Calculated properties

compound & space group & method & result \\
\hline
zinc silicon nitride & #122 & HISS & stiffness matrix element C13 183.6 GPa; stiffness matrix element C33 332.9 GPa; stiffness matrix element C44 200.2 GPa; Poisson's ratio (Voigt–Reuss–Hill average) 0.251; polycrystalline longitudinal sound velocity 9.133 km/s; speed of sound (shear waves, polycrystal) 5.267 km/s \\
Bi1 Cs1 S2 & #160 & DFT-PBEsol & stiffness matrix element C13 25.95 GPa; stiffness matrix element C33 76.45 GPa; stiffness matrix element C44 21.16 GPa; Poisson's ratio (Voigt–Reuss–Hill average) 0.279; polycrystalline longitudinal sound velocity 3.457 km/s; speed of sound (shear waves, polycrystal) 1.913 km/s \\
Pb2CdS2Se & P-3m1 & DFT-PBEsol & stiffness matrix element C13 50.91 GPa; stiffness matrix element C33 91.35 GPa; stiffness matrix element C44 33.09 GPa; Poisson's ratio (Voigt–Reuss–Hill average) 0.329; polycrystalline longitudinal sound velocity 3.595 km/s; speed of sound (shear waves, polycrystal) 1.816 km/s \\
BaGaInS4 & P4/nbm & DFT-PBEsol & stiffness matrix element C13 15.65 GPa; stiffness matrix element C33 99.90 GPa; stiffness matrix element C44 14.95 GPa; Poisson's ratio (Voigt–Reuss–Hill average) 0.266; polycrystalline longitudinal sound velocity 3.692 km/s; speed of sound (shear waves, polycrystal) 2.086 km/s \\
ordered Al₂Sn₀.₅Si₀.₅Te & #82 & DFT-PBEsol & stiffness matrix element C13 38.16 GPa; stiffness matrix element C33 76.42 GPa; stiffness matrix element C44 32.54 GPa; Poisson's ratio (Voigt–Reuss–Hill average) 0.282; polycrystalline longitudinal sound velocity 4.746 km/s; speed of sound (shear waves, polycrystal) 2.615 km/s \\
KBeP & P63/mmc & DFT-PBEsol & stiffness matrix element C13 9.63 GPa; stiffness matrix element C33 78.70 GPa; stiffness matrix element C44 22.37 GPa; Poisson's ratio (Voigt–Reuss–Hill average) 0.196; polycrystalline longitudinal sound velocity 6.726 km/s; speed of sound (shear waves, polycrystal) 4.135 km/s \\
Nb2ReZn & P4/mmm & HSEsol & stiffness matrix element C13 190.9 GPa; stiffness matrix element C33 206.6 GPa; stiffness matrix element C44 113.2 GPa; Poisson's ratio (Voigt–Reuss–Hill average) 0.338; polycrystalline longitudinal sound velocity 5.223 km/s; speed of sound (shear waves, polycrystal) 2.586 km/s \\
Mo3 Nb1 & #123 & DFT-PBEsol & stiffness matrix element C13 154.2 GPa; stiffness matrix element C33 461.4 GPa; stiffness matrix element C44 91.10 GPa; Poisson's ratio (Voigt–Reuss–Hill average) 0.309; polycrystalline longitudinal sound velocity 6.378 km/s; speed of sound (shear waves, polycrystal) 3.353 km/s \\
Ge2 Pt3 Si1 Ti3 & #156 & DFT-PBEsol & stiffness matrix element C13 112.2 GPa; stiffness matrix element C33 289.7 GPa; stiffness matrix element C44 59.44 GPa; Poisson's ratio (Voigt–Reuss–Hill average) 0.327; polycrystalline longitudinal sound velocity 5.171 km/s; speed of sound (shear waves, polycrystal) 2.624 km/s \\
Ag1 Bi2 O6 Ru1 & #146 & DFT-PBEsol & stiffness matrix element C13 57.95 GPa; stiffness matrix element C33 58.87 GPa; stiffness matrix element C44 28.54 GPa; maximum atom-resolved spin moment 0.296 μ_B; Poisson's ratio (Voigt–Reuss–Hill average) 0.372; polycrystalline longitudinal sound velocity 3.497 km/s \\
C5 Sn3 Ti2 & #160 & DFT-PBEsol & stiffness matrix element C13 98.46 GPa; stiffness matrix element C33 197.1 GPa; stiffness matrix element C44 63.11 GPa; Poisson's ratio (Voigt–Reuss–Hill average) 0.306; polycrystalline longitudinal sound velocity 6.325 km/s; speed of sound (shear waves, polycrystal) 3.342 km/s \\
ordered Mg₀.₅Cd₀.₅HOCl & #156 & DFT-PBEsol & stiffness matrix element C13 23.41 GPa; stiffness matrix element C33 45.60 GPa; stiffness matrix element C44 6.37 GPa; Poisson's ratio (Voigt–Reuss–Hill average) 0.343; polycrystalline longitudinal sound velocity 4.124 km/s; speed of sound (shear waves, polycrystal) 2.019 km/s \\
Al1 Ni7 & #139 & DFT-PBEsol & stiffness matrix element C13 178.3 GPa; stiffness matrix element C33 299.2 GPa; stiffness matrix element C44 143.5 GPa; maximum atom-resolved spin moment 0.476 μ_B; Poisson's ratio (Voigt–Reuss–Hill average) 0.299; polycrystalline longitudinal sound velocity 6.406 km/s \\
Al5P3As2 & R3m & DFT-PBEsol & stiffness matrix element C13 43.14 GPa; stiffness matrix element C33 155.8 GPa; stiffness matrix element C44 37.89 GPa; Poisson's ratio (Voigt–Reuss–Hill average) 0.273; calculated Vickers hardness (empirical relation) 6.509 GPa; polycrystalline longitudinal sound velocity 6.863 km/s \\
In2 Rh1 & #123 & BEEF-vdW & stiffness matrix element C13 58.65 GPa; stiffness matrix element C33 173.1 GPa; stiffness matrix element C44 32.29 GPa; Poisson's ratio (Voigt–Reuss–Hill average) 0.304; polycrystalline longitudinal sound velocity 4.025 km/s; speed of sound (shear waves, polycrystal) 2.137 km/s \\
Be1 Cd1 P4 Si2 & #82 & DFT-PBEsol & stiffness matrix element C13 66.07 GPa; stiffness matrix element C33 139.2 GPa; stiffness matrix element C44 66.55 GPa; Poisson's ratio (Voigt–Reuss–Hill average) 0.255; polycrystalline longitudinal sound velocity 6.882 km/s; speed of sound (shear waves, polycrystal) 3.944 km/s \\
ordered HgSi₀.₅Ge₀.₅P₂ & #82 & DFT-PBEsol & stiffness matrix element C13 62.78 GPa; stiffness matrix element C33 110.0 GPa; stiffness matrix element C44 53.85 GPa; Poisson's ratio (Voigt–Reuss–Hill average) 0.282; polycrystalline longitudinal sound velocity 4.707 km/s; speed of sound (shear waves, polycrystal) 2.595 km/s \\
CsLiZn2P2 & P-3m1 & DFT-PBEsol & stiffness matrix element C13 23.59 GPa; stiffness matrix element C33 60.01 GPa; stiffness matrix element C44 24.49 GPa; Poisson's ratio (Voigt–Reuss–Hill average) 0.253; polycrystalline longitudinal sound velocity 4.368 km/s; speed of sound (shear waves, polycrystal) 2.511 km/s \\
Co4 Fe3 Ge1 & #123 & DFT-HSE06 & stiffness matrix element C13 133.5 GPa; stiffness matrix element C33 286.0 GPa; stiffness matrix element C44 136.1 GPa; maximum atom-resolved spin moment 3.328 μ_B; Poisson's ratio (Voigt–Reuss–Hill average) 0.254; polycrystalline longitudinal sound velocity 6.299 km/s \\
ordered In₀.₅Sc₀.₅N & #122 & DFT-PBEsol & stiffness matrix element C13 126.8 GPa; stiffness matrix element C33 176.9 GPa; stiffness matrix element C44 68.52 GPa; Poisson's ratio (Voigt–Reuss–Hill average) 0.359; polycrystalline longitudinal sound velocity 6.158 km/s; speed of sound (shear waves, polycrystal) 2.888 km/s \\
Ga1 Ni2 Y1 & #166 & DFT-HSE06 & stiffness matrix element C13 58.17 GPa; stiffness matrix element C33 121.3 GPa; stiffness matrix element C44 31.87 GPa; Poisson's ratio (Voigt–Reuss–Hill average) 0.306; polycrystalline longitudinal sound velocity 4.761 km/s; speed of sound (shear waves, polycrystal) 2.519 km/s \\
Al1 Cu1 Sc2 & #123 & DFT-HSE06 & stiffness matrix element C13 65.64 GPa; stiffness matrix element C33 124.7 GPa; stiffness matrix element C44 75.16 GPa; Poisson's ratio (Voigt–Reuss–Hill average) 0.235; polycrystalline longitudinal sound velocity 6.227 km/s; speed of sound (shear waves, polycrystal) 3.664 km/s \\
CaMoS4 & I41/a & DFT-PBEsol & stiffness matrix element C13 33.17 GPa; stiffness matrix element C33 50.53 GPa; stiffness matrix element C44 11.59 GPa; Poisson's ratio (Voigt–Reuss–Hill average) 0.366; polycrystalline longitudinal sound velocity 4.332 km/s; speed of sound (shear waves, polycrystal) 1.989 km/s \\
HgZnS2 & P3m1 & DFT-PBEsol & stiffness matrix element C13 47.88 GPa; stiffness matrix element C33 127.9 GPa; stiffness matrix element C44 19.80 GPa; Poisson's ratio (Voigt–Reuss–Hill average) 0.349; polycrystalline longitudinal sound velocity 3.947 km/s; speed of sound (shear waves, polycrystal) 1.901 km/s \\